Calculated properties

Cd2HgTe3 (space group Cmc21), (110) surface, 13.8 Å film by r2SCAN -> electron affinity (EA) 4.07 eV
Li2TlCl3 (space group Immm), (010) surface plane, 7.7 Å film by r2SCAN -> electron affinity (EA) 2.76 eV
KAuBr3, slab cut parallel to the (100) plane, about 11 Å thick (on the ordered crystal's own axes), with I for the outermost Br by PBEsol -> electron affinity (EA) 4.92 eV
InBiTe (space group Pnma), (010) surface, 6.7 Å film by HISS -> electron affinity (EA) 3.87 eV
CdO (space group P63/mmc), (11-20) surface, 9.6 Å film by OFR2 -> electron affinity (EA) 4.97 eV
MgCd3S2Se2 (space group R3m), (11-20) surface, 4.2 Å film by HSE03 -> electron affinity (EA) 3.47 eV
HfGeO4 (space group P2_12_12), (010) surface plane, 10.0 Å film by sX-LDA -> electron affinity (EA) 3.42 eV
CsRbIn2O2 (space group Cm), (010) surface plane, 5.3 Å film by PBEsol (remark: doubtful: the cells may differ in a second way, such as a distortion that only some of them made, so their differences needn't come from the stated change) -> electron affinity (EA) 2.30 eV